DFT results

polar orthorhombic (Pca21) HfO₂ with Gd on 6.25% of the cation sites and compensating vacancies on 1.56% of the O sites, (001) film at +3% biaxial strain, one quasi-random Hf30Gd2O63 cell
functional: r2SCAN+rVV10
volume per cation site: 35.05 Å³
mean polar displacement of the anions from their fluorite sites: 0.231 angstrom
σin-plane, mean (+ tensile, − compressive): 11.0 GPa

InGaZnO₄ (amorphous, low density, 5.53 g/cm³), Ga atom (neighbours O at 1.81, 1.81 and 1.87 Å; H at 1.66 Å; nearest metal Zn at 3.03 Å; 1.66 Å from the defect) at an O vacancy holding one H (charge +1; as H on metal; the missing O was bonded to 2 In and 1 Ga; nearest metals Ga at 2.0 Å, In at 2.1 Å, In at 2.7 Å, Ga at 3.0 Å and Zn at 3.3 Å)
functional: HSE06 ΔSCF on r2SCAN geometries
remark: not checked against measurements; a learned potential made the glass; without the cell's charged background, about 0.2 eV higher per unit of positive charge
XPS chemical shift ΔEb of the Ga 2p level relative to its mean in the defect-free film: 0.15 eV

(111) face of germanium capped with chlorine atoms, reaction SiH3(g) + Cl* → SiH3Cl(g) (abstraction by a radical) at a surface Ge atom, 1.25 nm² cell
functional: r2SCAN+rVV10
remark: not checked against measurements
adsorption energy before reaction (negative if bound): -0.14 eV
reaction energy with both reactants and products at infinite separation: -1.05 eV

rearranged form of fluorinated rutile TiO2(110), with terminal F and bridging F, after replacing 0.9 O per nm² by 2 F each, removal of one surface atom as TiF4(g), 1.15 nm² cell
functional: RPBE//r2SCAN+rVV10
remark: not checked against measurements; an upper bound; sensitive to the slab's thickness
minimum removal energy over the sites sampled, any ligands coming from the surface: 0.67 eV

scission of the Si-N bond of Si(OH)₃-N(SiH₃)₂ (a Si3N4 model cluster) by HF₂⁻ in aqueous solution, 3 further explicit waters, etchant at 1 mol/L, an alternative to the lowest path found, associative path
functional: ωB97M-V/SMD//B3LYP-D4
remark: this method missed its lab check; ωB97M-V's Si-N barriers are far below those from measured etch rates
overall free-energy barrier ΔG‡ (25 °C, largest climb from the reactants or any earlier minimum): 69.1 kJ mol⁻¹

Hf(NEtMe)4 adsorbed on a free monolayer of h-BN, coverage 0.74 per nm², intact
functional: r2SCAN+rVV10
sum of the net atomic Bader charges over the adsorbate: 0.00 e
adsorption-induced change in vacuum level, ΔE_vac: -0.03 eV

monoclinic hafnium zirconium oxide (HfZrO₄) (space group Pc), Cu_Hf center, polar orthorhombic phase, Hf and Zr in alternate (001) planes, charge -3, atom: Zr with 7 O at 2.06 to 2.28 Å, 3.2 Å from the defect
functional: r2SCAN
QTAIM atomic charge of Zr in the ground state: 2.64 e
Bader charge difference Δq of Zr (defective minus pristine crystal): -0.04 e

the gas-phase ion-pair formation e⁻ + Sn(O)Me2 → SnMe2⁺ + O⁻ + e⁻
functional: ωB97M-V//ωB97X-D3(BJ)
remark: not checked against measurements; unsure, as CCSD(T) disagrees
thermochemical threshold at 0 K: 9.74 eV

N_O in amorphous In-Ga-Zn-O (In:Ga:Zn = 2:2:1), charge 0, with N bonded to Ga at 1.86 Å, Ga at 1.98 Å, In at 2.20 Å
functional: r2SCAN
remark: a learned potential made the glass
Bader charge on that N atom: -1.14 e

gas-phase reaction BMe2Br → BMe2 + Br
functional: a collision-limit estimate on CCSD(T)//PBE0-D3(BJ)
remark: not checked against measurements
maximum possible log10 k∞ at 200 °C, k∞ in s⁻¹: -32.1
maximum possible log10 k∞ at 300 °C, k∞ in s⁻¹: -23.5
maximum possible log10 k∞ at 400 °C, k∞ in s⁻¹: -17.5

all-amorphous Al₂O₃-on-InGa₃Zn₂O₈ stack, Al atom (bonded to 4 O at 1.74 to 1.81 Å; 1.4 Å into the amorphous Al2O3 from the interface) in a stack
functional: HSE06 ΔSCF
remark: atoms' shifts narrowly missed their lab check; one small model of the interface; the frozen core made Al's shifts 12% off in test molecules
ΔEB(Al 2p) referenced to the average line position inside the a-Al₂O₃ layer: -0.11 eV

an extra Ca atom in hydrogenated amorphous silicon carbonitride (SiCN:H) with 39% H, charge +2, mean over cells' lowest sites
functional: r2SCAN
remark: this method missed its lab check; the glass is a bond-switching model
distance between Ca and the closest atom: 2.38 angstrom

the gas-phase dissociative electron attachment e⁻ + butyrolactone → C4H5O2 (SMILES O=C1[CH]CCO1) + H⁻, parent molecule: γ-butyrolactone
functional: B2GP-PLYP-D3(BJ)//ωB97X-D3(BJ)
remark: not checked against measurements
thermochemical threshold at 0 K: 3.44 eV

Ce-alloyed polar Pca2₁ ZrO₂ with Ce on 6.25% of cation sites, (111) film at -1% biaxial strain, one quasi-random Zr30Ce2O64 cell
functional: PBEsol
remark: not checked against measurements
one third of the trace of the static dielectric tensor at fixed strain: 27.1
low-frequency dielectric constant along the growth direction at constant strain: 27.9
mean electronic dielectric constant: 5.68
static dielectric constant along the long a axis at fixed strain: 23.1
static dielectric constant along b at fixed strain: 29.0
ε33^S (static, polar axis c): 29.2

the gas-phase reaction MoHF5 → MoF5 + H
functional: PBE0-D3(BJ)
R(Mo-H_LG) in the reactant, LG = leaving group: 1.656 angstrom
total Wiberg-Mayer bond order to the leaving ligand: 0.81
relaxed bond force constant k_relaxed for the bond that dissociates: 235 N/m
Bader charge of the leaving ligand in the reactant: -0.12 e
De (frozen fragment geometries): 195 kJ mol⁻¹

Si(110) with adsorbed H covering the rest of the surface, band of the bend of SiH bonded to Ge and two Si (mixed with the bend of SiH bonded to three Si; 3 modes per cell) at the reacting site before the step SiH2Cl2(g) → SiHCl2* + H* (at two bonded surface atoms (bare Ge and bare Ge)), 1.3 nm² cell
functional: r2SCAN+rVV10
proportion of the band due to the named motion: 60 %